{"formula": "gas-phase reaction SeH(hmds) → SeH + hmds", "case": "hmds: bis(trimethylsilyl)amido", "xc": "PBE0-D3(BJ)", "length of the Se-N bond to the dissociating ligand before dissociation [angstrom]": 1.861, "Σ(Wiberg-Mayer bond orders) to the leaving ligand": 0.95, "relaxed bond stiffness (inverse compliance) of the bond being cleaved [N/m]": 301, "q_Bader(leaving ligand) in the reactant [e]": -0.32, "bond snapping energy (electronic, unrelaxed fragments) [kJ mol⁻¹]": 280}
{"formula": "the gas-phase reaction SeH(NH2) → SeH + NH2", "xc": "PBE0-D3(BJ)", "length of the Se-N bond to the dissociating ligand before dissociation [angstrom]": 1.843, "Σ(Wiberg-Mayer bond orders) to the leaving ligand": 1.00, "relaxed bond stiffness (inverse compliance) of the bond being cleaved [N/m]": 282, "q_Bader(leaving ligand) in the reactant [e]": -0.32, "bond snapping energy (electronic, unrelaxed fragments) [kJ mol⁻¹]": 264}
{"formula": "gas-phase reaction SeMe(NHMe) → SeMe + NHMe", "xc": "PBE0-D3(BJ)", "length of the Se-N bond to the dissociating ligand before dissociation [angstrom]": 1.833, "Σ(Wiberg-Mayer bond orders) to the leaving ligand": 0.97, "relaxed bond stiffness (inverse compliance) of the bond being cleaved [N/m]": 290, "q_Bader(leaving ligand) in the reactant [e]": -0.34, "bond snapping energy (electronic, unrelaxed fragments) [kJ mol⁻¹]": 245}
{"formula": "gas-phase reaction SeCl(NiPr2) → SeCl + NiPr2", "xc": "PBE0-D3(BJ)", "length of the Se-N bond to the dissociating ligand before dissociation [angstrom]": 1.762, "Σ(Wiberg-Mayer bond orders) to the leaving ligand": 1.14, "relaxed bond stiffness (inverse compliance) of the bond being cleaved [N/m]": 414, "q_Bader(leaving ligand) in the reactant [e]": -0.26, "bond snapping energy (electronic, unrelaxed fragments) [kJ mol⁻¹]": 278}
{"formula": "gas-phase reaction Se(hmds)2 → Se(hmds) + hmds", "case": "hmds: bis(trimethylsilyl)amido", "xc": "PBE0-D3(BJ)", "length of the Se-N bond to the dissociating ligand before dissociation [angstrom]": 1.857, "Σ(Wiberg-Mayer bond orders) to the leaving ligand": 0.93, "relaxed bond stiffness (inverse compliance) of the bond being cleaved [N/m]": 277, "q_Bader(leaving ligand) in the reactant [e]": -0.35, "bond snapping energy (electronic, unrelaxed fragments) [kJ mol⁻¹]": 260}